First-principles data

* Pd5SnTe2 [I4/mmm], sheet, 1 layer: optB88-vdW (remark: doubtful) WF 4.3 eV